SevenNet-l3i5 (machine-learned potential) run on B2 FeSi, Au_Fe, sublattice concentration 1/16 finished: substitution energy = 3.88 eV
r2SCAN+rVV10 run on monoclinic W2Te3S in Cm, No. 8 finished: computed band gap = 0.83 eV
LDA run on La2Pd2O5 in P42/m finished: computed widest gap near the Fermi level = 1.128 eV, computed gap between filled and empty levels = 1.128 eV
LDA run on Rb2IrO2F4 in C2/m, (110) surface, 5.2 Å film finished: magnetic moment = 0.11 μB per atom
HSE06 run on trigonal Zr2Ni4InGa in P-3m1, No. 164, (10-10)-oriented surface, t_film = 10.8 Å (remark: doubtful: it includes the strain energy of another functional's geometry) finished: surface energy = 2.15 J/m²
PBEsol run on hexagonal La2PtSe in P6_3/mmc, No. 194, Pt_Se⁰, simulation box of 32 atoms finished: density of states within about 0.4 eV of the Fermi level = 0.647 states/eV per atom
optB88-vdW run on rhombohedral Ca2Ir3Rh in R-3m, No. 166 finished: density of states within about 0.4 eV of the Fermi level = 0.965 states/eV per atom
PBEsol run on monoclinic Ge3Te4 in C2/m, No. 12 finished: density of states within about 0.4 eV of the Fermi level = 0.417 states/eV per atom
r²SCAN run on Ga3Al5P5As3 in Cm, neutral Ga vacancy (site 3 of 3), 32-atom cell, from the pure elements (remark: doubtful) finished: formation energy = 4.12 eV
r²SCAN run on monoclinic In2Ga2N3As in Cm, No. 8 (remark: without LO-TO splitting) finished: highest zone-center phonon = 560 cm⁻¹
PET-OMat-S (machine-learned potential) run on cubic VNi3Se4 in P-43m, No. 215, Cr_V, sublattice concentration 1/4 finished: substitution energy = 0.61 eV
HSE06 run on FeBi2F8 in C2/m, (010) surface, 3.7 Å film finished: computed band gap = 3.09 eV